Simulation summary

| Compound | Space group | Method | Result |
|---|---|---|---|
| C40H32N2O4 | P-1 | r²SCAN+rVV10 shifted to the HSE06 gap | refractive index in the long-wavelength limit 1.79; electronic dielectric constant 3.19; refractive index at a wavelength of 589 nm 1.83; long-wavelength birefringence 0.238; birefringence at 589 nm 0.272; Abbe coefficient 24 |
| C₃H₁₁MnNO₈P₂ | P1̄ | r²SCAN+U+rVV10 shifted to the HSE06 gap | refractive index in the long-wavelength limit 1.63; electronic dielectric constant 2.65; refractive index at a wavelength of 589 nm 1.64; long-wavelength birefringence 0.027; birefringence at 589 nm 0.028; Abbe coefficient 68 |
| NpOF3 | C2/m | r²SCAN+rVV10 shifted to the HSE06 gap | refractive index in the long-wavelength limit 1.74; electronic dielectric constant 3.03; refractive index at a wavelength of 589 nm 1.77; long-wavelength birefringence 0.337; birefringence at 589 nm 0.361; Abbe coefficient 36 |
| CoSb2-type rhodium diphosphide | - | r²SCAN shifted to the HSE06 gap | refractive index in the long-wavelength limit 4.22; electronic dielectric constant 17.8; refractive index at a wavelength of 589 nm 4.90; long-wavelength birefringence 0.106; birefringence at 589 nm 0.466; direct optical absorption onset E_onset at 1 μm⁻¹ 1.40 eV |
| C14H14O2Se2 | P-1 | r²SCAN+rVV10 shifted to the HSE06 gap | refractive index in the long-wavelength limit 1.89; electronic dielectric constant 3.58; refractive index at a wavelength of 589 nm 1.96; long-wavelength birefringence 0.161; birefringence at 589 nm 0.172; Abbe coefficient 18 |
| Cl₆InKZr | P3̄1c | r²SCAN+rVV10 shifted to the HSE06 gap | refractive index in the long-wavelength limit 1.87; electronic dielectric constant 3.51; refractive index at a wavelength of 589 nm 1.95; long-wavelength birefringence 0.026; birefringence at 589 nm 0.026; Abbe coefficient 13 |
| C₁₄H₁₄Cl₂HgN₂O | P1̄ | r²SCAN+rVV10 shifted to the HSE06 gap | refractive index in the long-wavelength limit 1.91; electronic dielectric constant 3.65; refractive index at a wavelength of 589 nm 2.06; long-wavelength birefringence 0.562; birefringence at 589 nm 0.844; direct optical absorption onset E_onset at 1 μm⁻¹ 2.84 eV |
| CdCs₄F₁₂Mg₃ | R3̄m | r²SCAN shifted to the HSE06 gap | refractive index in the long-wavelength limit 1.50; electronic dielectric constant 2.25; refractive index at a wavelength of 589 nm 1.51; long-wavelength birefringence 0.003; birefringence at 589 nm 0.003; Abbe coefficient 93 |
| CdF₈RbSr₂ | Pmmm | r²SCAN shifted to the HSE06 gap | refractive index in the long-wavelength limit 1.49; electronic dielectric constant 2.22; refractive index at a wavelength of 589 nm 1.51; long-wavelength birefringence 0.103; birefringence at 589 nm 0.117; direct optical absorption onset E_onset at 1 μm⁻¹ 2.86 eV |
| B₂MoO₆ | Ibam | r²SCAN shifted to the HSE06 gap | refractive index in the long-wavelength limit 1.97; electronic dielectric constant 3.89; refractive index at a wavelength of 589 nm 2.03; long-wavelength birefringence 0.161; birefringence at 589 nm 0.192; Abbe coefficient 22 |
| KNa₄O₅Sb | C2/m | r²SCAN shifted to the HSE06 gap | refractive index in the long-wavelength limit 1.68; electronic dielectric constant 2.82; refractive index at a wavelength of 589 nm 1.72; long-wavelength birefringence 0.045; birefringence at 589 nm 0.052; Abbe coefficient 20 |
| As₆Ni₁₇O₃₂ | P2/m | r²SCAN+U shifted to the HSE06 gap | refractive index in the long-wavelength limit 1.98; electronic dielectric constant 3.92; refractive index at a wavelength of 589 nm 2.02; long-wavelength birefringence 0.021; birefringence at 589 nm 0.021; Abbe coefficient 33 |